Computed values

Al(CH3) overlayer on the Al/Cu-terminated θ-CuAl2(101) surface, periodic surface cell of 1.41 square nanometres | optB88-vdW//rev-vdW-DF2 (remark: not checked against measurements; lies above a mixture of thinner and denser layers in rev-vdW-DF2) | average formation energy per adsorbate at a coverage of 2.8 nm⁻², relative to bulk Al and gas-phase CH4 and H2 0.10 eV
atomic hydrogen on η2-CuAl(001) with Al/Cu termination, b < c < a axis convention, periodic surface cell of 1.23 square nanometres | optB88-vdW//rev-vdW-DF2 (remark: not checked against measurements; lies above a mixture of thinner and denser layers in rev-vdW-DF2) | mean energy of formation per adsorbate from H2(g) at 10.6 per nm² -0.01 eV